Simulation summary

missing N atom near the interface of a Si3N4 film on Si(111), interface 1, depth 5.4 Å into a-Si3N4, 3 silicon neighbors by HSE06 (remark: one site in one model; shallow levels aren't counted; the defect moves or rebonds away from this site) → stable defect charge at EF − EV = 0, with EV that of Si 1 e, stable charge state at the Si CBM -1 e
Al(C2H5)3 on Al/Rh-terminated RhAl(110) with 4.0 preadsorbed C2H5 per nm², slab cell with a surface area of 1.01 nm² by r²SCAN+rVV10//rev-vdW-DF2 (remark: the same calculation in rev-vdW-DF2 missed its lab check on clean surfaces; it may split as it lands) → adsorption energy E_ads (negative = bound) -1.41 eV, change in adsorption energy relative to the clean surface (positive = weaker binding) 0.58 eV
near-interfacial V_O in an amorphous HfO2/SiO2 bilayer, both layers amorphous, 1.4 Å into the amorphous SiO2 from interface 2, total charge +1, reaction: H in the O vacancy → the vacancy + H on a nearby anion by r2SCAN (remark: one path at one site in one model; an end point may not be fully relaxed; may include a change elsewhere in the stack; more than one step, with one saddle converged; not checked against measurements) → backward barrier 2.04 eV
adsorbate-free monoclinic ZrO2(-111), etch step Br2(g) → Br (on 1 O) + Br (on 1 Zr) (Br2 breaking its Br-Br bond), A_cell = 1.33 nm² by RPBE//r²SCAN+rVV10 (remark: not checked against measurements) → binding energy of the reactant to the surface (negative if bound) -0.02 eV, product energy relative to the separated reactants 0.41 eV
hydrogen-occupied oxygen vacancy (one H) in a-In-Sn-Zn-O, metal atomic ratio In:Sn:Zn = 1:1:1, averaged over sites, Fermi level at EC, chemical potentials from ½O2 and ½H2 by r2SCAN (remark: a learned potential made the glass; not checked against measurements; some of its traps are shallow in r2SCAN, and may ionise in a larger cell; at some sites another trap is over 1 eV lower) → E_f (q = -1) 5.08 eV
AlAs (F-43m), recoiling As atom, bonded to 4 Al, 144-atom cell at 0 K, kicked about 3° off [110], 33° from pointing at a bonded neighbour, on a line that passes 0.2 Å from the As atom 4.0 Å ahead by r²SCAN molecular dynamics (remark: not checked against measurements; from the kinematics of one head-on collision with a free atom) → minimum hydrogen ion kinetic energy to reach the recoil threshold for any stable defect 594 eV, minimum helium ion kinetic energy to reach the recoil threshold for any stable defect 161 eV, minimum boron ion kinetic energy to reach the recoil threshold for any stable defect 70.6 eV, minimum fluorine ion kinetic energy to reach the recoil threshold for any stable defect 48.2 eV, minimum argon ion kinetic energy to reach the recoil threshold for any stable defect 34.3 eV, minimum arsenic ion kinetic energy to reach the recoil threshold for any stable defect 31.1 eV
HfC (hafnium carbide) (Fm-3m, cubic), germanium substituting for hafnium by RPBE on r²SCAN geometries (remark: not checked against measurements) → defect formation energy of dissolved Ge, chemical potentials fixed by bulk Ge and bulk Hf 6.44 eV
unpassivated AlN(10-10) surface, reaction WF6 → WF5* + F* (dissociative adsorption), in-plane supercell area 0.93 nm² by rev-vdW-DF2//r²SCAN+rVV10 (remark: not checked against measurements; other bonds change too) → reaction energy from separated reactants to product -6.17 eV
HCOOH(ads) → COOH(ads) + H(ads) on Me-amd-precovered (2.5 nm⁻²) Rh(111), 1.57 nm² cell, Me-amd: N,N'-dimethylacetamidinate by optB88-vdW//rev-vdW-DF2 (remark: the same calculation in rev-vdW-DF2 missed its lab check on clean surfaces' barriers; the barrier may be too high, as the path starts above the reactants' lowest state; the clean surface's value is doubtful; the clean surface's cell may differ in width) → ETS(covered) − ETS(clean), both relative to the gas phase -0.24 eV
pre-reaction complex of the gas-phase ligand exchange ScBr3 + SiCl4 → ScBr2Cl + SiBrCl3, calculated as a singlet by ωB97X-D3(BJ) → ΔS(298 K, 1 bar) relative to separated reactants -147.1 J/(mol K), Hirshfeld partial charge summed over the first reactant's atoms -0.31 e
gaseous SbH(NEtMe)2, name: bis(ethylmethylamido)hydridoantimony by binary-encounter-Bethe (BEB) theory on Hartree-Fock orbitals with an ωB97M-V threshold (remark: this method missed its lab check) → peak value of the total electron ionisation cross-section Q_ion 25.4 Å²
OH-terminated amorphous Al2O3 (7.2 OH nm⁻²), C atom (in C2H5Zn; bonded to 2 H, C and Zn) of the adsorbed product of the step O-H* + ZnEt2 → O-ZnEt* + C2H6, θ = 0.90 nm⁻² by r²SCAN ΔSCF on r²SCAN+rVV10 geometries (remark: its lab check passed, but had no case like this; one small patch, and a learned potential made the glass; the surface is metastable, as it has a lower form; the product may have lower forms) → C 1s core ionization energy (relative to the vacuum level of the surface with no adsorbate, calibrated using one experimental peak) 289.39 eV